Simulation summary

formula; system; method; remark; result
amorphous Si₃N₄ with surface densities of 4.3 NH₂ and 4.3 NH per nm²; "reaction [C4H10O3Si]H* + Hf(NMe2)4 → [C4H10O3Si]Hf(NMe2)3* + HNMe2 (Hf(NMe2)4 = tetrakis(dimethylamido)hafnium) at a full inhibitor layer of butyltrihydroxysilane (bound by Si(nBu)(OH)3 + NH2* → SiC4H11O3* + NH3; 3.4 per nm²), less one molecule per cell,, cell footprint 1.16 nm²"; ωB97M-V//r²SCAN+rVV10; "not checked against measurements; its edge-sharing tetrahedra may be unusually reactive; one patch of a glass that a learned potential made; the reference layer relaxed to a lower form; the slab has a lower form"; ΔEr for forming the adsorbed products from the non-interacting reactants -2.14 eV
*SiClN(CH₃)₂ → *N(CH₃)₂ + *SiCl on the Si-terminated (111) facet of C54-TiSi₂; -; rev-vdW-DF2; not checked against measurements; reaction energy for separately adsorbed reactants and products 0.14 eV
SiOCH, modeled as methylated amorphous SiO₂ with 2.8 Si-CH₃ and 1.4 OH per nm²; reaction O-H* + CoCp2 → O-Co(C5H5)* + CpH (CoCp2 = bis(cyclopentadienyl)cobalt), cell footprint 1.45 nm²; rev-vdW-DF2//r²SCAN+rVV10; "not checked against measurements; one patch of a glass that a learned potential made; the slab may have a lower form"; "ΔEr for forming the adsorbed products from the non-interacting reactants -0.28 eV; ΔE_rxn (separated reactants → separated products, surface annealed) 1.20 eV"
hydroxylated monoclinic ZrO2(-111), with 4.5 bridging OH per nm², carrying the product of MoCl5 → MoCl4* + Cl*; reaction MoCl4* + H2 → MoHCl3* + HCl, cell footprint 1.33 nm²; ωB97M-V//r²SCAN+rVV10; "not checked against measurements; the precursor's own reaction is doubtful; the reference surface relaxed to a lower form"; "ΔEr for forming the adsorbed products from the non-interacting reactants 1.62 eV; ΔE, separated reactants → separated products 1.66 eV; gaseous product desorption energy 0.04 eV"
reaction Mo(EtCp)* + O* → Mo* + cyclo[C(CH2CH3)(O)CHCHCHCH]* on Mo(110); -; RPBE//rev-vdW-DF2; this method puts whole depositions too far uphill; reaction energy for separately adsorbed reactants and products 1.26 eV
dissociation of adsorbed CHCHO into adsorbed C₂H₂ and O on Rh(211); -; RPBE//rev-vdW-DF2; not checked against measurements; reaction energy for separately adsorbed reactants and products -0.24 eV
dissociation of adsorbed CH₃N(CH)CH₂ into adsorbed CH₃N(CH)CH and H on Ni(111); -; r²SCAN+rVV10//rev-vdW-DF2; not checked against measurements; reaction energy for separately adsorbed reactants and products -0.08 eV
the reaction Ru(C2H5)F4* → RuF4* + C2H5* on Ru(0001); -; RPBE//rev-vdW-DF2; this method puts whole depositions too far uphill; reaction energy for separately adsorbed reactants and products 0.00 eV
transformation of surface-bound Ti(NH₃)F₄ into surface-bound Ti(NH₂)(HF)F₃ on the nitrogen/titanium-terminated (100) face of TiN; -; r²SCAN+rVV10//rev-vdW-DF2; this method puts whole depositions too far uphill; reaction energy for separately adsorbed reactants and products 1.38 eV
the reaction SiBrCl2* → SiCl2* + Br* on Si-terminated tetragonal WSi2(112); -; r²SCAN+rVV10//rev-vdW-DF2; not checked against measurements; reaction energy for separately adsorbed reactants and products -0.51 eV
the reaction RhI* → Rh* + I* on Al/Rh-terminated RhAl(110); -; RPBE//rev-vdW-DF2; this method puts whole depositions too far uphill; reaction energy for separately adsorbed reactants and products 0.05 eV
dimer-reconstructed Si(100)-(2×1) surface with each dimer atom capped by one Cl; "etch step (*Ge)SiCl3 → *GeCl + SiCl2(g) (SiCl2 leaving; once the site has reacted with 2 Cl2; Ge in place of three of the site's Si neighbours), simulation cell with a 1.18 nm² cross-section parallel to the surface"; ωB97M-V//r²SCAN+rVV10; "r2SCAN+rVV10 missed its lab check on desorption; includes the strain of a crowded layer"; ΔE to the separated products 1.18 eV
cyclo[CH₂CH₂CH₂CH₂CH₂CH₂CHCH]* → cyclo[CH₂CH₂CH₂CHCH₂CH₂CHCH]* + H* on Cu(111); -; RPBE//rev-vdW-DF2; not checked against measurements; reaction energy for separately adsorbed reactants and products 1.60 eV
surface reaction SiH₃Cl_ads → SiH₂Cl_ads + H_ads on CoSi(100), Co/Si termination; -; r²SCAN+rVV10//rev-vdW-DF2; "not checked against measurements; the slab's lower magnetic state isn't used"; reaction energy for separately adsorbed reactants and products -0.25 eV
dissociation of adsorbed Al(C₂H₅)F into Al(C₂H₅)* and F* on Al-terminated RuAl(100); -; optB88-vdW//rev-vdW-DF2; this method puts whole depositions too far uphill; reaction energy for separately adsorbed reactants and products 0.65 eV
clean W(110); "reaction MoOCl4 → MoOCl3* + Cl* at a full inhibitor layer of (dimethylamino)trimethylsilane (bound by SiMe3(NMe2) → SiC5H14N* + ½ H2; 2.0 per nm²), less one molecule per cell,, cell footprint 1.48 nm²"; optB88-vdW//r²SCAN+rVV10; not checked against measurements; ΔEr for forming the adsorbed products from the non-interacting reactants -6.56 eV